Formula & Symmetry & Case & Method & Remark & Result \\
\hline
YSc4AlN6 & Cm & - & PBE & - & polycrystalline shear modulus in the Voigt-Reuss-Hill approximation 125.3 GPa; Hill-averaged Young's modulus 305.1 GPa; maximum zone-centre vibrational frequency of the computational cell 667.9 1/cm; ΔH_mix relative to YSc₅N₆ (C2/m) and YAl₅N₆ (C2/m) 49.03 meV/atom; Poisson's ratio (Voigt–Reuss–Hill average) 0.217; longitudinal sound velocity vl (polycrystalline) 8.762 km/s \\
HfTiC & Cmmm & Ag on the Ti site, 1 out of 8 & PET-OMat-S (machine-learned potential) & - & substitution energy 2.83 eV \\
Bi₂O₂Se & I4/mmm & Sb on the Se site, 1 out of 5 & r²SCAN+D3(BJ) & doubtful & net spin magnetic moment per cell 1 μB; maximum atom-resolved spin moment 0.336 μB \\
tetragonal rutile VO₂ & - & (100) face, 4.5 Å thick layer & LDA & - & density of states N(E) averaged over approximately EF ± 0.2 eV 0.412 states/eV per atom; spin polarisation near the Fermi level 89.53 %; maximum atom-resolved spin moment 0.995 μB \\
galena (PbS) & - & (001) face, 8.9 Å thick layer & PW91 & doubtful: it includes the strain energy of another functional's geometry & surface energy σ 0.25 J/m2 \\
Tl4Al4P4SbAs3 & P3m1 & - & PBE & - & V/N 26.7 Å³ per atom \\
TiWAl₄ & I4̄m2 & Hf on the Ti site, 1 out of 4 & PBE & - & a-axis lattice constant 3.972 Å; c 24.03 Å; average bond length at the dopant site (12 nearest neighbors) 2.860 Å; per-atom volume change ΔV/V0 1.624 % \\
InGa₂AsSb₂ & P3m1 & (112̄0) face, 6.5 Å thick layer & PBE+D4 & - & valence band maximum below the vacuum level 4.58 eV \\
rocksalt NiO & - & - & PBEsol & doubtful & total magnetic moment per atom 0.54 μB per atom \\
FeRh & - & (110) film, about 8 Å thick & PBEsol & - & density of states N(E) averaged over approximately EF ± 0.2 eV 0.879 states/eV per atom; spin polarisation near the Fermi level -53.57 %; maximum atom-resolved spin moment 3.184 μB \\
Li₂CaSi & P4/mmm & (110) face, 10.0 Å thick layer & PW91 & doubtful & density of states N(E) averaged over approximately EF ± 0.2 eV 0.868 states/eV per atom \\
Zn2SeTe & Pmn21 & - & PBEsol & - & formation energy -0.51 eV per atom \\